Formula, System, Theory, Remark, Result
interstitial phosphorus just below the Co/Si-terminated (110) surface of CoSi2, "1.2 P/nm², most stable site at depth ≤ 2.15 Å", r2SCAN+rVV10 on rescaled rev-vdW-DF2 geometries, the same calculation in rev-vdW-DF2 missed its lab check on pure metals, "absorption energy (P taken from gaseous PH3 minus 3/2 H2, negative if exothermic) 2.71 eV; energy relative to P on the surface 3.77 eV"
subsurface H interstitial in Rh(111), "H coverage of 1.8 atoms/nm², most favorable site 2.15 to 4.3 Å beneath the surface", BEEF-vdW on rescaled rev-vdW-DF2 geometries, -, "absorption energy (H taken from gaseous ½ H2, negative if exothermic) 0.48 eV"
interstitial B in the subsurface of Sc-terminated ScSi(010), "axis convention c < a < b, Γ_B = 1.7 nm⁻², preferred site 0–2.15 Å deep", r2SCAN+rVV10 on rescaled rev-vdW-DF2 geometries, "the same calculation in rev-vdW-DF2 missed its lab check on pure metals; run without spin, though it may be magnetic; metastable, as a structure with a displaced host atom lies over 1 eV lower", "absorption energy (B taken from gaseous BH3 minus 3/2 H2, negative if exothermic) 0.78 eV; energy relative to B on the surface 0.17 eV"